{"compound": "Ge0.875Pd0.125S", "space_group": "Pnma", "system": "random alloy", "method": "HSE06", "remark": "The cell didn't keep the structure that is given, since its atoms moved up to 1.1 Å from their sites, so its values are those of a distorted form", "theoretical electronic band gap [eV]": 0.58}
{"compound": "BaSrGa", "space_group": "I4mm, no. 107", "method": "r2SCAN+rVV10", "theoretical electronic band gap [eV]": 0.00}